Computed values

Calculations on C10H18N2O6 (#4) with HSE06 yield a theoretical smallest direct gap of 4.33 eV and a theoretical Eg (with SOC) of 4.33 eV. Calculations on FeY2O5 (#62) with HSE06 yield a theoretical smallest direct gap of 0.81 eV.